DFT results

Co3O2(BO3) (Pbam), compare: mixture by PBEsol against the same mixture relaxed again => energy above the competing phase assemblage at the GGA-PBEsol level 71 meV per atom
CsSb2S4 (P-1) by DD-r²SCANH with spin-orbit coupling => DD-r2SCANH minimum direct gap minus fundamental gap 0.40 eV